Computed values

* OsTa2 (I4/mmm), (112) face: r²SCAN surface energy γ 2.95 J m-2